At the r2SCAN+rVV10 level, BiGaAlSe4 in P4/nnc shows an electron band mass of 1.20 mₑ.